Computed values

MACE-MPA-0 (machine-learned potential) gives Ti2Cu3Al [P63/mmc] an elastic stiffness c44 of 48.22 GPa, a Hill-averaged Poisson ratio of 0.306, a longitudinal wave velocity of the polycrystalline aggregate of 5.869 km/s, a v_t (polycrystal) of 3.104 km/s and a θ_D^el of 426.6 K.